1. ordered In0.2Ga0.8As (Imm2, No. 44): LDA volume 23.2 Å³ per atom